DFT results

Crystal; Case; Functional; Remark; Result
hydroxylated m-ZrO₂(1̄11) surface (4.5 bridging OH/nm²); "reaction [C4H8O]H* + Ru(EtCp)2 → [C4H8O]Ru(EtCp)* + EtCpH (Ru(EtCp)2 = bis(ethylcyclopentadienyl)ruthenium) at a full inhibitor layer of butanal (bound by butanal + H* → C4H9O*; 3.0 per nm²), less one molecule per cell,, 10 Pa gas pressure, 1.33 nm² cell"; transition-state theory on optB88-vdW//r2SCAN+rVV10; "not checked against measurements; an unconfirmed saddle; with estimated vibrations"; log10 of the rate constant of the reaction from the adsorbed state in s⁻¹ (250 °C) -12.1
methyl-terminated amorphous SiO₂ with residual OH (2.8 Si-CH₃ and 1.4 OH per nm²), a model of SiOCH; "reaction C-H* + RuO4 → C-(RuO4·H)* at a full inhibitor layer of butanoic acid (bound by nPrCOOH + OH* → C4H7O2* + H2O; 0.7 per nm²), 10 Pa gas pressure, 1.45 nm² cell"; transition-state theory on ωB97M-V//r2SCAN+rVV10; "not checked against measurements; its electronic state is in doubt; one patch of a glass that a learned potential made; the slab may have a lower form; with estimated vibrations"; log10 of the rate constant of the reaction from the adsorbed state in s⁻¹ (250 °C) 0.4
clean (110) facet of W; "reaction [C2H5O]* + Hf(MeCp)2Me(OMe) → Me* + [C2H5O]Hf(MeCp)2(OMe) (Hf(MeCp)2Me(OMe) = methoxo(methyl)bis(methylcyclopentadienyl)hafnium) at a full inhibitor layer of ethanol (bound by EtOH → C2H5O* + ½ H2; 6.7 per nm²), 10 Pa gas pressure, 1.48 nm² cell"; transition-state theory on rev-vdW-DF2//r2SCAN+rVV10; "not checked against measurements; a higher saddle may lie on the way; an inhibitor lifts off the surface, over an unknown barrier; from a constrained structure, not a true saddle; includes a rearrangement of the surface; the top may be a constrained point on the way into the layer; with estimated vibrations"; log10 of the rate constant of the reaction from the adsorbed state in s⁻¹ (250 °C) -17.4
amorphous Al2O3 with 7.2 OH per nm²; reaction O-H* + AlMe2(OiPr) → O-AlMe(OiPr)* + CH4 (AlMe2(OiPr) = isopropoxodimethylaluminium), 1.11 nm² cell, gas at 10 Pa; transition-state theory on HSE06-D3(BJ)//r2SCAN+rVV10; "r2SCAN+rVV10 missed its lab check on sticking probabilities; includes a surface proton's move; one patch of a glass that a learned potential made; the slab has a lower form; with estimated vibrations"; log10 of the rate constant of the reaction from the adsorbed state in s⁻¹ (250 °C) 6.2
clean (0001) facet of Ru; "reaction Hf(NMe2)4 → Hf(NMe2)4* (between the inhibitors; Hf(NMe2)4 = tetrakis(dimethylamido)hafnium) at a full inhibitor layer of 1,2,4-triazole (bound by triazole → C2H3N3*; 3.8 per nm²), less one molecule per cell,, 10 Pa gas pressure, 1.57 nm² cell"; transition-state theory on optB88-vdW//r2SCAN+rVV10; "not checked against measurements; from a constrained structure, not a true saddle; the inhibitors move aside, over an unknown barrier; the top may be a constrained point on the way into the layer; with estimated vibrations"; log10 of the rate constant of the reaction from the adsorbed state in s⁻¹ (250 °C) 8.5
amorphous HfO₂ with 6.7×10¹⁴ OH/cm²; reaction Ti(NMe2)4 → Ti(NMe2)3* + NMe2* (Ti(NMe2)4 = tetrakis(dimethylamido)titanium), 10 Pa gas pressure, 1.19 nm² cell; transition-state theory on rev-vdW-DF2//r2SCAN+rVV10; "this method missed its lab check on sticking probabilities; a lower path may exist; includes a rearrangement of the surface; one patch of a glass that a learned potential made; with estimated vibrations"; log10 of the rate constant of the reaction from the adsorbed state in s⁻¹ (250 °C) 1.6
clean (110) facet of Mo; "reaction Hf(NMe2)4 → Hf(NMe2)3* + NMe2* (Hf(NMe2)4 = tetrakis(dimethylamido)hafnium) at a full inhibitor layer of butanal (bound by butanal → C4H7O* + ½ H2; 5.9 per nm²), 10 Pa gas pressure, 1.54 nm² cell"; transition-state theory on rev-vdW-DF2//r2SCAN+rVV10; "not checked against measurements; from a constrained structure, not a true saddle; with estimated vibrations"; log10 of the rate constant of the reaction from the adsorbed state in s⁻¹ (250 °C) -48.0
amorphous Si3N4 with 4.3 NH2 and 4.3 NH per nm²; "reaction BuSH → SBu* + H* (by S-H scission, opening one of the surface's Si-N bonds; BuSH = butanethiol), 1.16 nm² cell, gas at 10 Pa"; transition-state theory on HSE06-D3(BJ)//r2SCAN+rVV10; "r2SCAN+rVV10 missed its lab check on sticking probabilities; its edge-sharing tetrahedra may be unusually reactive; one patch of a glass that a learned potential made; the slab has a lower form; with estimated vibrations"; log10 of the rate constant of the reaction from the adsorbed state in s⁻¹ (250 °C) 4.3
bare TiN(100); reaction AlMe3 → AlMe2* + Me* (AlMe3 = trimethylaluminium), 1.16 nm² cell, gas at 10 Pa; transition-state theory on optB88-vdW//r2SCAN+rVV10; "r2SCAN+rVV10 missed its lab check on sticking probabilities; with estimated vibrations"; log10 of the rate constant of the reaction from the adsorbed state in s⁻¹ (250 °C) -0.7
H/Si(100)-(2×1) at one H per dimer atom; "reaction HfCp2Me2 → Hf(C5H5)2Me* + Me* (opening one of the surface's Si-Si bonds; HfCp2Me2 = bis(cyclopentadienyl)dimethylhafnium), 10 Pa gas pressure, 1.18 nm² cell"; transition-state theory on optB88-vdW//r2SCAN+rVV10; "r2SCAN+rVV10 missed its lab check on sticking probabilities; a lower path may exist; with estimated vibrations"; log10 of the rate constant of the reaction from the adsorbed state in s⁻¹ (250 °C) -9.2
wurtzite CoO(0001) with 5.7 bridging OH per nm² (a model of native cobalt oxide); "reaction Hf(NEtMe)4 → Hf(NEtMe)3* + NEtMe* (with further changes of bonds; Hf(NEtMe)4 = tetrakis(ethylmethylamido)hafnium), 10 Pa gas pressure, 1.40 nm² cell"; transition-state theory on optB88-vdW//r2SCAN+rVV10; "r2SCAN+rVV10 missed its lab check on sticking probabilities; a higher saddle may lie on the way; includes a rearrangement of the surface; this method nearly closes the oxide's gap; with estimated vibrations"; log10 of the rate constant of the reaction from the adsorbed state in s⁻¹ (250 °C) 9.2
native copper oxide modeled as Cu₂O(100) with 5.6 bridging OH nm⁻²; "reaction O-H* + Ru(tmm)(CO)3 → O-Ru(CO)3(tmm·H)* (Ru(tmm)(CO)3 = tricarbonyl(trimethylenemethane)ruthenium) at a full inhibitor layer of acetic acid (bound by AcOH + OH* → C2H3O2* + H2O; 5.6 per nm²), less one molecule per cell,, 10 Pa gas pressure, 1.43 nm² cell"; transition-state theory on optB88-vdW//r2SCAN+rVV10; "not checked against measurements; other bonds change too; with estimated vibrations"; log10 of the rate constant of the reaction from the adsorbed state in s⁻¹ (250 °C) -6.5
amorphous WO₃ with 4.1 × 10¹⁴ OH/cm² (model of W native oxide); "reaction [C2H3O2]* + HfCl4 → Cl* + [C2H3O2]HfCl3 at a full inhibitor layer of acetic acid (bound by AcOH + OH* → C2H3O2* + H2O; 3.4 per nm²), less one molecule per cell,, 10 Pa gas pressure, 1.46 nm² cell"; transition-state theory on HSE06-D3(BJ)//r2SCAN+rVV10; "not checked against measurements; a structure isn't fully relaxed; from a constrained structure, not a true saddle; one patch of a glass that a learned potential made; with estimated vibrations"; log10 of the rate constant of the reaction from the adsorbed state in s⁻¹ (250 °C) -1.1
clean (111) facet of Cu; reaction HfCp(NMe2)3 → Hf(NMe2)3* + C5H5* (HfCp(NMe2)3 = (cyclopentadienyl)tris(dimethylamido)hafnium), 10 Pa gas pressure, 0.88 nm² cell; transition-state theory on optB88-vdW//r2SCAN+rVV10; "r2SCAN+rVV10 missed its lab check on sticking probabilities; a lower path may exist; crowded by its periodic images; with estimated vibrations"; log10 of the rate constant of the reaction from the adsorbed state in s⁻¹ (250 °C) 1.8
AlN(0001) slab in which three of every four top aluminum atoms carry NH₂ and the fourth carries NH₃; reaction AcOH → C2H3O2* + H* (AcOH = acetic acid), 10 Pa gas pressure, 1.00 nm² cell; transition-state theory on rev-vdW-DF2//r2SCAN+rVV10; "this method missed its lab check on sticking probabilities; the polar slab has an unscreened field"; "log10 of the rate constant of the reaction from the adsorbed state in s⁻¹ (250 °C) 12.5; log10 of the reverse rate constant in s⁻¹ (250 °C) 11.2; log10 of the forward rate per site in s⁻¹, ignoring the reverse reaction (250 °C) 4.3"